We ran HISS on one H captured at an O vacancy in the amorphous phase of In2O3 (cells of 150 atoms) (mean over sites) (remark: a learned potential made the glass; not checked against measurements) and found that its reaction energy per H of filling the vacancy from H2 gas (negative if favourable) (charge 0 when empty and +1 when filled, Fermi level at the conduction band minimum) is -0.68 eV and its reaction energy per H of filling the vacancy from H2 gas (negative if favourable) (charge +2 when empty and +1 when filled, Fermi level at the conduction band minimum) is 0.03 eV.